DFT results

BaNi4O8 in R-3m; SCAN (remark: doubtful: it includes the strain energy of another functional's geometry); formation energy: -1.49 eV atom⁻¹